At the harmonic transition-state theory on r2SCAN+rVV10//rev-vdW-DF2 level, dissociation of adsorbed CH2OH into adsorbed CH2 and OH on the (110) surface of tetragonal MoSi2, Mo/Si-terminated (remark: the same calculation in rev-vdW-DF2 missed its lab check on barriers) shows a log10 of the forward rate constant in s⁻¹ (200 °C) of 8.8, a log10 of the forward rate constant in s⁻¹ (300 °C) of 9.6, a log10 of the forward rate constant in s⁻¹ (400 °C) of 10.2 and a log10 of the backward rate constant in s⁻¹ (300 °C, per site at unit coverages) of -3.8. At the r2SCAN on r2SCAN+rVV10 geometries level, HfS2 (P-3m1) with Nb replacing 11.1% of the Hf atoms, i.e. 1.7×10²¹ Nb atoms per cm³ (bulk layered crystal, periodic array of neutral dopants, at the undoped r2SCAN+rVV10 lattice, no spin-orbit coupling) (remark: not checked against measurements; its carriers are neither clearly free nor bound) shows a magnetic moment per dopant of 1 μB, a magnetic moment on Nb of 0.60 μB and a magnetic moment on Nb's neighbors of 0.01 μB. At the r2SCAN+rVV10 level, the reaction O-H* + ZnEt2 → O-ZnEt* + C2H6 (first ligand exchange) on hydroxylated m-ZrO2(-111) with 4.5 bridging OH per nm² (1.33 nm² cell) shows a zero-point correction to the activation barrier (from the adsorbed state) of 0.00 eV, a zero-point correction to the transition-state energy (relative to the separated reactants) of -0.02 eV and a zero-point correction to the reaction energy (from the separated reactants to the separated products) of 0.00 eV. According to RPBE + defect scattering theory, O at a vacancy of Si near Si on Ti's site in pentatitanium trisilicide [P63/mcm, No. 193] (replacing one 4d Ti atom) (remark: not checked against measurements; only the initial slope, as a whole at.% may add far less; probably only metastable against splitting into two defects) has a residual resistivity in the dilute limit (averaged over directions) of 122 μΩ cm per at.%. At the PBEsol on r2SCAN geometries level, interstitial Sb (Sb(i)) diffusion in rhodium silicide [Pnma, No. 62] (axes b < a < c) (remark: not checked against measurements) shows a migration barrier (along [010]) of 2.62 eV, a migration barrier (within the (100) plane) of 2.71 eV, a migration barrier (in all three dimensions) of 2.89 eV and a solution energy at the highest saddle (against bulk Sb) of 6.39 eV. According to optB88-vdW on rev-vdW-DF2 geometries, an ordered monolayer of the carboxylic acid C13H10O2 (R-COOH → RCOO* + H*, R = biphenyl-4-yl, H* on a surface anion) on bare rutile SnO2(110) (remark: not checked against measurements; sensitive to the slab's thickness; a small difference, which magnifies errors; at one density or more, not every molecule is bonded to the surface; at one density or more, protons moved, so the layer isn't quite the equation's product) has a reaction energy per added molecule (on going from 3.11 to 4.66 per nm², negative if favourable) of -2.3 eV. According to r2SCAN+rVV10, the band of the Si-H stretch of SiH bonded to three Si (the higher in wavenumber of 2 such; one mode per cell) at the reacting site after the step Si-H* + Hf(MeCp)2Me(OMe) → Si-Hf(MeCp)2(OMe)* + CH4 on (2×1)-reconstructed Si(100) surface with each dimer atom capped by a single H (1.2 nm² cell) (remark: not checked against measurements; the product may have lower forms) has an infrared intensity (per cell, field normal to the surface) of 9.2 km/mol. According to r2SCAN+rVV10//rev-vdW-DF2, SiH2Cl* on CsCl-structured RuSi(110), Ru/Si-terminated, precovered with 12.3 O nm⁻² (0.97 nm² cell) (remark: the same calculation in rev-vdW-DF2 missed its lab check on clean surfaces; the surface itself rearranges; the layer rearranges into a lower form than its reference; the search may have missed a lower arrangement of the layer; may include a further rebuilding of the surface) has a formation energy (against SiH4(g), HCl(g) and H2(g)) of -1.12 eV and a change in adsorption energy from the clean surface (positive if weaker) of 1.26 eV. At the DFT-PBEsol level, a 3-atom Au cluster on TiN(111), with a full layer of F in the places of the next N (unreacted with the surface) (remark: the same calculation in r2SCAN+rVV10 missed its lab check; rests on an intact structure that is metastable against reacting with the surface; an idealized termination) shows an energy of the heaped or upright form less the flat-lying form of 0.18 eV. At the r2SCAN with HSE06 band edges level, Ag at the Al position (AgAl) in Al7 N8 Sc1 [Cm, No. 8] (an ordered alloy, on the 2a site with 4 N neighbours at a mean 1.91 Å) (remark: the carriers may be the host's own; a charge may not be stable) shows a highest stable charge of 2 e. At the DFT-r2SCAN level, an O atom (bonded to 3 In; 2.91 Å from the defect) at an O vacancy holding two H (charge +2; as one H on metal and a hydroxyl; the missing O was bonded to 1 In and 3 Zn; nearest metals In at 1.9 Å, Zn at 2.2 Å, Zn at 2.2 Å, Zn at 2.3 Å and In at 3.3 Å) in amorphous In-Zn oxide (In:Zn = 1:3) (remark: not checked against measurements; a learned potential made the glass; without the cell's charged background, about 0.2 eV higher per unit of positive charge; with the core hole its sign may differ) shows an initial-state O 1s binding-energy shift (relative to its element's mean in the defect-free film) of -0.23 eV and an initial-state O 1s binding-energy shift (relative to the same atom without the defect) of 0.09 eV. According to r2SCAN on r2SCAN+rVV10 geometries, an unsupported 6-cation-layer HfO2 (-111) slab cleaved from the monoclinic P21/c phase (with 2 H2O taken up on each face, doped with 2 Al for Hf and 1 O vacancy per 44 Å² cell, dopants in the middle layers) (remark: not checked against measurements; sensitive to the arrangement of H) has a magnitude of the change on doping in the vacuum-level step of 0.04 eV.